formula; system; theory; remark; result
amorphous indium gallium zinc oxide with an atomic ratio of In:Ga:Zn = 1:1:4; O atom (bonded to 4 Zn at 1.95 to 2.01 Å), defect-free, quenched sample 5; HSE06 on r2SCAN geometries; "such values missed their lab check; a learned potential made the glass"; quadrupole coupling C_Q of ¹⁷O -1.71 MHz
amorphous In-Ga oxide (In:Ga = 1:2); "O atom (bonded to 3 Ga; to 4 Ga without the defect; 3.40 Å from the defect) at interstitial H (charge -1; as H on metal; nearest metals In at 1.7 Å, In at 2.3 Å, Ga at 3.0 Å, In at 3.1 Å and Ga at 3.1 Å)"; HSE06 on r2SCAN geometries; "such values missed their lab check; a learned potential made the glass; usually not the lowest form at this charge"; quadrupole coupling C_Q of ¹⁷O 3.39 MHz
amorphous gallium-zinc oxide (1:5 Ga:Zn); "O atom (bonded to 1 Ga and 2 Zn; 3.01 Å from the defect) at an O vacancy (charge 0; the missing O was bonded to 1 Ga and 2 Zn; nearest metals Zn at 1.6 Å, Zn at 1.6 Å, Ga at 1.6 Å, Zn at 3.2 Å and Zn at 3.4 Å)"; r²SCAN; "such values missed their lab check; a learned potential made the glass; the sign means little, as η is near 1"; "quadrupole coupling C_Q of ¹⁷O 4.53 MHz; field-gradient asymmetry η 0.92"
amorphous In-Zn oxide (In:Zn = 1:3); "O atom (bonded to 1 In and 3 Zn; 2.96 Å from the defect) at an O vacancy holding one H (charge +1; as H on metal; the missing O was bonded to 4 Zn; nearest metals Zn at 1.9 Å, Zn at 2.0 Å, Zn at 2.1 Å, Zn at 2.7 Å and Zn at 3.4 Å)"; LAK on r2SCAN geometries; "such values missed their lab check; a learned potential made the glass"; quadrupole coupling C_Q of ¹⁷O -1.87 MHz
amorphous indium gallium zinc oxide with an atomic ratio of In:Ga:Zn = 1:4:1; "O atom (bonded to 2 Ga and 1 Zn; 2.95 Å from the defect) at interstitial H (charge -1; as H on metal; nearest metals Ga at 1.7 Å, Zn at 1.9 Å, Zn at 2.6 Å, Ga at 3.1 Å and Ga at 3.3 Å)"; HSE06 on r2SCAN geometries; "such values missed their lab check; a learned potential made the glass; usually not the lowest form at this charge"; quadrupole coupling C_Q of ¹⁷O 4.71 MHz
amorphous indium gallium zinc oxide with an atomic ratio of In:Ga:Zn = 2:3:1; "O atom (bonded to 2 Ga and 1 Zn; 3.40 Å from the defect) at interstitial H (charge -1; as a hydroxyl; nearest metals Ga at 2.5 Å, In at 2.6 Å, In at 2.7 Å, In at 3.0 Å and In at 3.2 Å)"; HSE06 on r2SCAN geometries; "such values missed their lab check; a learned potential made the glass; it may ionize in a larger cell; metals trap two of the electrons, and in HSE06 such forms are almost never as stable as charge +1"; quadrupole coupling C_Q of ¹⁷O -4.85 MHz
amorphous indium gallium zinc oxide with an atomic ratio of In:Ga:Zn = 1:3:6; O atom (bonded to 2 Ga and 2 Zn at 1.87 to 2.13 Å), defect-free, quenched sample 6; HSE06 on r2SCAN geometries; "such values missed their lab check; a learned potential made the glass"; quadrupole coupling C_Q of ¹⁷O 4.56 MHz
amorphous In-Zn oxide (In:Zn = 2:1); "O atom (bonded to 2 In and 2 Zn; 3.50 Å from the defect) at interstitial H (charge -1; as H on metal; nearest metals Zn at 1.6 Å, Zn at 1.7 Å, In at 2.9 Å, In at 3.3 Å and Zn at 3.6 Å)"; HSE06 on r2SCAN geometries; "such values missed their lab check; a learned potential made the glass; usually not the lowest form at this charge; includes a lasting rearrangement of the glass"; quadrupole coupling C_Q of ¹⁷O 1.50 MHz
amorphous indium-gallium oxide (2:1 In:Ga); "O atom (bonded to 3 In and 1 Ga; to 2 In and 1 Ga without the defect; 2.34 Å from the defect) at an O vacancy with one H 4.3 Å away (charge -1; as H on metal; the missing O was bonded to 2 In and 1 Ga; the metals nearest to the vacant site are In at 1.8 Å, In at 2.0 Å, In at 2.2 Å, In at 2.3 Å and In at 3.8 Å)"; LAK on r2SCAN geometries; "such values missed their lab check; a learned potential made the glass; it may ionize in a larger cell; metals trap two of the electrons, and in HSE06 such forms are almost never as stable as charge +1; the sign means little, as η is near 1"; quadrupole coupling C_Q of ¹⁷O -2.63 MHz
Ga2O3 (amorphous); "O atom (bonded to 3 Ga; 3.59 Å from the defect) at interstitial H (charge +1; as a hydroxyl; nearest metals Ga at 2.3 Å, Ga at 2.6 Å, Ga at 2.7 Å, Ga at 2.7 Å and Ga at 2.9 Å)"; LAK on r2SCAN geometries; "such values missed their lab check; a learned potential made the glass"; quadrupole coupling C_Q of ¹⁷O 5.55 MHz
amorphous gallium-zinc oxide (5:1 Ga:Zn); "O atom (bonded to 2 Ga and 1 Zn; to 2 Ga and 2 Zn without the defect; 2.49 Å from the defect) at an O vacancy holding one H (charge +1; as H on metal; the missing O was bonded to 3 Ga; nearest metals Ga at 1.6 Å, Ga at 2.0 Å, Ga at 3.0 Å, Ga at 3.1 Å and Zn at 3.3 Å)"; HSE06 on r2SCAN geometries; "such values missed their lab check; a learned potential made the glass; includes a lasting rearrangement of the glass"; quadrupole coupling C_Q of ¹⁷O 5.11 MHz
amorphous indium gallium zinc oxide with an atomic ratio of In:Ga:Zn = 3:2:1; "O atom (bonded to 1 In and 2 Ga; to 2 In and 2 Ga without the defect; 2.45 Å from the defect) at an O vacancy holding two H (charge +2; as one H on metal and a hydroxyl; the missing O was bonded to 3 In and 1 Ga; nearest metals In at 2.1 Å, In at 2.2 Å, Ga at 2.4 Å, In at 2.4 Å and Ga at 3.7 Å)"; HSE06 on r2SCAN geometries; "such values missed their lab check; a learned potential made the glass; the sign means little, as η is near 1"; quadrupole coupling C_Q of ¹⁷O -3.60 MHz
amorphous indium-zinc oxide (1:2 In:Zn); "O atom (bonded to 1 In and 3 Zn; 3.00 Å from the defect) at an O vacancy (charge +2; the missing O was bonded to 2 In and 2 Zn; nearest metals Zn at 2.2 Å, Zn at 2.7 Å, In at 2.8 Å, In at 3.0 Å and Zn at 3.1 Å)"; r²SCAN; "such values missed their lab check; a learned potential made the glass"; "quadrupole coupling C_Q of ¹⁷O -3.52 MHz; field-gradient asymmetry η 0.50"
amorphous indium-gallium oxide (1:5 In:Ga); "O atom (bonded to 3 Ga; 3.18 Å from the defect) at interstitial H (charge -1; as H on metal; nearest metals Ga at 1.5 Å, Ga at 2.7 Å, Ga at 2.8 Å, Ga at 2.9 Å and Ga at 3.1 Å)"; r²SCAN; "such values missed their lab check; a learned potential made the glass; usually not the lowest form at this charge"; "quadrupole coupling C_Q of ¹⁷O 5.66 MHz; field-gradient asymmetry η 0.15"
amorphous gallium-zinc oxide (1:2 Ga:Zn); O atom (bonded to 1 Ga and 2 Zn at 1.81 to 1.98 Å) (the higher in coupling of 2 such), defect-free, quenched sample 4; HSE06 on r2SCAN geometries; "such values missed their lab check; a learned potential made the glass"; quadrupole coupling C_Q of ¹⁷O 5.38 MHz
amorphous gallium-zinc oxide (2:1 Ga:Zn); O atom (bonded to 2 Ga and 1 Zn at 1.81 to 2.05 Å), defect-free, quenched sample 6; HSE06 on r2SCAN geometries; "such values missed their lab check; a learned potential made the glass"; quadrupole coupling C_Q of ¹⁷O 4.49 MHz